m-HfO$_{2}$, Si-In pair (Si$_{\mathrm{Hf}}$–In$_{\mathrm{Hf}}$), in its lowest form at each charge | DD-r2SCAN (remark: not checked against measurements) | relaxation volume in charge state -1 with the Fermi level at the valence band maximum: 4.9 Å3 | relaxation volume in charge state -1 with the Fermi level at the conduction band minimum: 3.6 Å3 | change in formation energy per unit tensile biaxial strain in the (001) plane for charge state -1 with the Fermi level at the valence band maximum: 29 meV/% | dE^f/dε under [100] uniaxial tension, charge state -1, E$_{F}$ = E$_{V}$: -115 meV/%
cassiterite (SnO$_{2}$), interstitial Be, in the lowest form on its migration path | DFT (PBEsol) (remark: not checked against measurements) | relaxation volume in charge state +2 with the Fermi level at the valence band maximum: 3.4 Å3 | relaxation volume in charge state +2 with the Fermi level at the conduction band minimum: 20.6 Å3
Pd (Fm-3m), interstitial Br, most stable site, Br next to 6 Pd | r2SCAN meta-GGA (remark: run without spin, though r2SCAN would give the crystal moments; rough, from a coarse k-mesh) | trace of the relaxation volume tensor: 30.0 Å3
tetragonal GeO$_{2}$, interstitial K, in the lowest form on its migration path | DFT (PBEsol) (remark: not checked against measurements) | relaxation volume in charge state +1 with the Fermi level at the valence band maximum: 25.8 Å3 | relaxation volume in charge state +1 with the Fermi level at the conduction band minimum: 34.1 Å3